First-principles data

| formula | space group | system | theory | work function [eV] |
|---|---|---|---|---|
| CuIrTi4 | - | slab model of the (110) surface, ~8 Å thick | HISS | 4.16 |
| TiPdGe | P63mc | (11-20) surface, 8.4 Å film | DFT (LDA) | 4.64 |
| CuGaY2 | - | slab model of the (110) surface, thickness of about 7 Å, with substitution of the outermost Ga by Au | DFT (r2SCAN) | 3.43 |
| O4TaW | Cm | ultrathin sheet, 1-layer slab | rVV10 | 7.28 |
| CoAu5 | - | (101) film, about 11 Å thick ({331} on the underlying cubic axes) | hybrid DFT (HSE06) | 4.89 |
| Au2CoPdSn4(010) slab | C2/m | d_slab = 6.2 Å | WC | 4.31 |
| GeS2Sc3(001) slab | Immm | d_slab = 22.3 Å | DFT (r2SCAN) | 2.62 |
| Mg2RhSr(11-20) slab | R3m | d_slab = 11.5 Å | DFT (r2SCAN) | 3.12 |
| NiPdSb(110) slab | F-43m | d_slab = 10.4 Å | WC | 4.63 |
| Hf2Sn(001) slab | I4/mmm | d_slab = 4.8 Å | rev-vdW-DF2 | 3.69 |
| Pd4Au5 | - | (001) film, about 12 Å thick ({100} on the underlying cubic axes), with Ag for the outermost Au | DFT-PBEsol | 4.98 |
| LaNiAl4Ge2 | R-3m | (10-10) surface, 5.9 Å film | hybrid DFT (HSE06) | 4.08 |
| Au3Pt(11-20) slab | R-3m | d_slab = 5.7 Å | DFT-PBEsol | 5.09 |
| As2B5PSb2(010) slab | Imm2 | d_slab = 5.2 Å | DFT (r2SCAN) | 5.33 |
| AgIn2Sc3(10-10) slab | P-3m1 | d_slab = 8.5 Å | r²SCAN+rVV10 | 3.71 |
| LaFeCoB2 | I-4m2 | (100) surface, 5.4 Å film | DFT (r2SCAN) | 3.85 |